Calculated properties

HoAl3(BO3)4 (R32), (01-12) surface, ending in O over HoBO (out of HoAlB2O2) and O and, on the other side, ending in O over AlBO (out of HoAlB2O2), O and O; r2SCAN; averaged surface energy E_surf 1.30 J/m^2; E − E_VBM of occupied surface states 0.97 eV; onset of empty surface states below the bulk CB edge 0.67 eV; half the trace of the mean surface stress tensor (tensile positive) 1.1 N/m